Calculated properties

With RPBE ΔSCF on r²SCAN+rVV10 geometries, we obtain for a surface Ru atom (bonded to 9 Ru, and to O and C of the adsorbate; level with the adsorbate-free surface's top heavy atom; one of 4 alike) beside intact adsorbed dicobalt hexacarbonyl tert-butylacetylene on adsorbate-free Ru(0001) (coverage 0.63 per nm²) (remark: its lab check passed, but had no case like this; partly dissociated, with a bond stretched by over 18%) a core-level Ru 3d5/2 binding energy (from the Fermi level, calibrated to one measured line) of 279.88 eV and a core-level Ru 3d5/2 binding-energy shift (relative to the substrate's own line) of -0.11 eV.